According to r2SCAN meta-GGA, Hf3C2Bi2 [R-3m] has a formation energy of -0.79 eV/atom.
At the r2SCAN meta-GGA level, Be2SbI [I-42d] shows a formation energy of -0.04 eV/atom.
At the r2SCAN meta-GGA level, InLiO2 [R-3m] shows a formation energy of -1.93 eV/atom.
At the r2SCAN meta-GGA level, Ga5InPt3 [Imm2] shows a formation energy of -0.60 eV/atom.